First-principles data

GGA-PBEsol run on MgY2 (space group I4/mmm, tetragonal) finished: θ_D from the mean sound velocity = 270.1 K
r²SCAN run on Zr6GaP2 (space group P-62m), +1.5% biaxial strain in the (0001) plane finished: cell volume per atom = 20 Å3/atom
r²SCAN run on Fe2VCSn (space group P4/mmm) (remark: not the ground state) finished: C13 = 72.57 GPa, C33 = 309.6 GPa, C44 = 59.89 GPa, highest spin moment of any atom = 2.322 μB, Voigt-Reuss-Hill Poisson ratio ν_VRH = 0.276, polycrystalline P-wave velocity = 5.906 km s⁻¹
r²SCAN run on PbZnTe2 (space group R-3m, rhombohedral), under 1 GPa pressure finished: cell volume per atom = 28 Å3/atom